formula & space group & theory & minimum optical phonon frequency ω_min at the Γ point (imaginary modes negative) [cm^-1] & 300 K lattice-scattering resistivity in the basal plane [μΩ cm] & c-axis resistivity due to electron-phonon scattering at 300 K [μΩ cm] & electron-phonon mass enhancement parameter λ & electronic mean free path at T = 300 K [nm] \\
\hline
Hf2GaN & R-3m, no. 166 & PBEsol & 103.6 & 22.02 & 25.97 & 0.410 & 7.390 \\